Computed values

r2SCAN run on SnGeSi (Pmm2), -0.75% [001] uniaxial strain finished: mean atomic volume = 25.5 Å^3/atom
PBEsol run on YLuAl2O6 (P-3m1) finished: orientationally averaged effective hole mass (harmonic average) = 1.219 mₑ